Simulation summary

With PBEsol on rescaled r2SCAN geometries, we obtain for a free-standing 0.85 nm diameter [001] nanowire of Ta2Si in I4/mcm (18 atoms per repeat, as Ta12Si6, 300 K, current along the wire) (remark: not checked against measurements; functionals differ widely on its moments; very sensitive to the Fermi level) a ballistic conductance at E − EF = -0.2 eV of 2.74 G₀, a ballistic conductance at E − EF = -0.1 eV of 3.35 G₀, a ballistic conductance at E − EF = +0.1 eV of 2.42 G₀ and a ballistic conductance at E − EF = +0.2 eV of 2.63 G₀.
Calculations on a freestanding nanowire (growth direction [010], diameter 0.47 nm) of palladium monosilicide (PdSi) in Pnma (4 atoms per unit cell, composition Pd2Si2, T = 300 K, transport along the wire axis) with r²SCAN (remark: not checked against measurements; gapped, so only thermal carriers conduct and the value is very unsure) yield a Sharvin conductance of 0.281 G₀, a Sharvin conductance per unit cross section GSh/A of 0.127 ×10¹⁵ S/m², a ballistic G/A as a fraction of the bulk value of 0.259 and a relative conductivity σ/σ_bulk (constant-τ approximation, same τ for both) of 0.177.